{"compound": "an N vacancy near the interface of Si3N4 on Si(001)", "system": "3.7 Å into the amorphous Si3N4 from interface 1", "method": "TASK", "remark": "one site in one model; the same calculation in HSE06 missed its lab check", "thermodynamic transition level ε(+1/0) relative to the Si valence band maximum [eV]": 0.27, "thermodynamic transition level ε(0/-1) relative to the Si valence band maximum [eV]": 0.53}
{"compound": "As vacancy in the interface region of Al2O3 on As-terminated GaAs(001)", "system": "6.5 Å into the GaAs from interface 1, the upper As-terminated (001) face of GaAs against Al2O3, at a site bonded to 4 Ga", "method": "hybrid DFT (HSE06)", "remark": "one site in one model; a metastable level; this method missed its lab check", "vertical trap level above E_V of GaAs, charge state +3 → +2 [eV]": 0.48, "Franck-Condon shift in the final state of the +3 → +2 charge transition [eV]": 0.39, "vertical trap level above E_V of GaAs, charge state +2 → +3 [eV]": -0.39, "Franck-Condon shift in the final state of the +2 → +3 charge transition [eV]": 0.47, "mass-weighted atomic displacement on charge capture or emission, ΔQ (+3/+2) [amu^½ Å]": 5.9}
{"compound": "zinc-blende GaP", "system": "pair made of a substitutional N impurity at the P site and a Ga-site vacancy, most stable geometry for each charge state", "method": "DFT (r2SCAN)", "remark": "not checked against measurements", "(−2/−3) thermodynamic transition level above the valence band edge [eV]": 0.86, "rate of change with pressure of E_T − E_V for the (-2/-3) level [meV/GPa]": -3, "pressure coefficient of E_C − ε(-2/-3) [meV/GPa]": -16}
{"compound": "a-In–Ga–Zn–O with cation ratio In:Ga:Zn = 2:3:1", "system": "O atom (bonded to 1 Ga and 2 Zn; 1.49 Å from the defect) at interstitial H (charge -1; as a hydroxyl; nearest metals Ga at 2.1 Å, Ga at 2.3 Å, In at 2.4 Å, Zn at 2.7 Å and Zn at 3.2 Å)", "method": "DFT (r2SCAN)", "remark": "such values missed their lab check; a learned potential made the glass; the structure isn't a minimum in HSE06; metals trap two of the electrons, and in HSE06 such forms are almost never as stable as charge +1; the sign means little, as η is near 1", "¹⁷O quadrupolar coupling constant C_Q [MHz]": -2.21, "η_Q": 1}
{"compound": "free-standing Hf0.5Zr0.5O2 slab (parent phase: tetragonal P42/nmc, orientation: (001), cation layers: 2)", "system": "hkl relative to a 3.6 Å × 3.6 Å × 5.2 Å cell, alternating Hf and Zr cation planes, each surface covered with 2 H2O per 26 Å² cell", "method": "r²SCAN+rVV10", "remark": "not checked against measurements; it may have no barrier to the lower form; sensitive to the arrangement of H; only metastable", "mean Bader charge of the cations in cation layer 1 from the higher-vacuum-level face [e]": 2.70, "mean Bader charge of the cations in cation layer 2 from the higher-vacuum-level face [e]": 2.67}
{"compound": "MoO2Cl2 adsorbed on a clean amorphous HfO2 surface", "system": "coverage 0.84 × 10¹⁴ cm⁻², molecular state", "method": "ωB97M-V//r²SCAN+rVV10", "remark": "not checked against measurements; one small patch, and a learned potential made the glass", "adsorbate binding energy E_b (more negative = stronger binding) [eV]": -3.08}
{"compound": "Ru(0001), with a full layer of H in fcc hollows", "system": "surface Ru atom (bonded to 2 H and 9 Ru, and to 2 C of the adsorbate; 0.2 Å above the adsorbate-free surface's top heavy atom) beside intact adsorbed C2H2, coverage 0.99 per nm²", "method": "RPBE ΔSCF on r²SCAN+rVV10 geometries", "remark": "at best metastable, as a reacted form is lower; a bond of the surface opens", "Ru 3d5/2 binding energy (referenced to the Fermi level, calibrated to one measured line) [eV]": 279.99, "ΔBE(Ru 3d5/2) vs. the substrate peak [eV]": -0.01}
{"compound": "an extra La atom in amorphous TiN", "system": "relaxed from the largest voids, mean over sites", "method": "RPBE on r²SCAN geometries", "remark": "not checked against measurements; a learned potential made the glass; an estimate, as the glass settled further at some sites", "E_sol (ref. bulk La) [eV]": 0.81}
{"compound": "a-In–Ga–Zn–O with cation ratio In:Ga:Zn = 5:1:6", "system": "Ga atom (with a share of the trapped electrons; neighbours O at 1.86, 1.92 and 2.08 Å; nearest metal Zn at 2.40 Å; 2.67 Å from the defect) at an O vacancy holding one H (charge -1; as H on metal; the missing O was bonded to 3 In and 1 Ga; nearest metals In at 2.2 Å, In at 2.6 Å, Ga at 2.7 Å, In at 2.8 Å and In at 3.3 Å)", "method": "DFT (r2SCAN)", "remark": "not checked against measurements; a learned potential made the glass; it may ionize in a larger cell; metals trap two of the electrons, and in HSE06 such forms are almost never as stable as charge +1; without the cell's charged background, about 0.2 eV higher per unit of positive charge; with the core hole its sign may differ", "initial-state contribution to the Ga 1s binding energy shift from the average over Ga atoms in the defect-free film [eV]": 0.02, "Ga 1s binding energy shift in the initial-state approximation, relative to the same atom without the defect [eV]": 0.27}
{"compound": "gaseous C2F5Br", "system": "name: bromopentafluoroethane", "method": "G0W0@ωB97X-D3(BJ)//ωB97X-D3(BJ)", "remark": "not checked against measurements", "negative of the energy of occupied level 15 relative to vacuum, counted from the highest, degenerate levels grouped [eV]": 39.1, "negative of the energy of occupied level 17 relative to vacuum, counted from the highest, degenerate levels grouped [eV]": 40.9}
{"compound": "gaseous SbO2", "system": "name: antimony dioxide", "method": "binary-encounter-Bethe (BEB) theory on G0W0 levels//ωB97X-D3(BJ)", "remark": "this method missed its lab check", "total electron-impact ionization cross section at the peak [Å²]": 7.35}
{"compound": "Al1 C1 Ti2", "space_group": "#194", "system": "interstitial Cl diffusion, parallel to the (001) plane, where diffusion is fastest, p(Cl2) = 1 bar, dilute limit, compound formation neglected", "method": "r²SCAN+rVV10 + harmonic transition-state theory on rescaled r²SCAN geometries and vibrations", "remark": "not checked against measurements; one saddle of the network is mostly a move of host atoms, with an assumed prefactor; a lower path may have been missed", "log₁₀ of the permeability Φ (atoms m⁻¹ s⁻¹) at 100 °C": -5.2, "log₁₀ of the permeability Φ (atoms m⁻¹ s⁻¹) at 400 °C": 5.2, "log₁₀ of the permeability Φ (atoms m⁻¹ s⁻¹) at 800 °C": 10.1}
{"compound": "amorphous Ga-Zn-O with Ga:Zn = 1:1", "system": "Ga atom (with a share of the trapped electrons; neighbours O at 1.89 and 1.96 Å; H at 1.64 Å; nearest metal Ga at 2.49 Å; 1.23 Å from the defect) at an O vacancy holding one H (charge -1; as H on metal; the missing O was bonded to 2 Ga and 1 Zn; nearest metals Ga at 1.2 Å, Ga at 1.8 Å, Zn at 2.1 Å, Ga at 3.4 Å and Ga at 3.7 Å)", "method": "DFT (r2SCAN)", "remark": "such values missed their lab check; a learned potential made the glass; metals trap two of the electrons", "⁷¹Ga quadrupole coupling constant (C_Q) [MHz]": 19.1, "η_Q": 0.70}
{"compound": "gaseous BF3(SMe2)", "system": "name: (dimethyl sulfide)trifluoroboron", "method": "binary-encounter-Bethe (BEB) theory on G0W0 levels//ωB97X-D3(BJ)", "remark": "not checked against measurements", "electron impact energy at maximum σ_ion [eV]": 90}
{"compound": "α-cristobalite SiO2(101) with a single-silanol surface concentration of 4.9 × 10¹⁴ cm⁻²", "system": "reaction O-H* + W(NtBu)2(NMe2)2 → O-W(NtBu)(NHtBu)(NMe2)2* (addition across a double bond), in-plane supercell area of 1.63 nm²", "method": "r²SCAN+rVV10", "equilibrium length of the product's newly created H-N bond [Å]": 1.02, "equilibrium length of the product's newly created W-O bond [Å]": 2.08}
{"compound": "amorphous In-Ga oxide (In:Ga = 1:2)", "system": "O atom (neighbours Ga at 1.90 Å (which has 4 O), Ga at 2.02 Å (5 O), In at 2.04 Å (4 O); 3.97 Å from the defect) at an O vacancy (charge +2; the missing O was bonded to 3 Ga; nearest metals Ga at 2.1 Å, Ga at 2.4 Å, Ga at 2.5 Å, In at 3.2 Å and Ga at 3.3 Å)", "method": "r²SCAN with a full core hole", "remark": "such values missed their lab check; a learned potential made the glass", "E_onset(with defect) − E_onset(without defect) for the same atom's O K-edge absorption [eV]": -0.27, "O K-edge NEXAFS centroid shift referenced to the same atom without the defect [eV]": -0.09}